Formula; Symmetry; Method; Density of states within about 0.2 eV of the Fermi level [states/eV per atom]
PtSi2; Pnnm; DFT-LDA; 0.343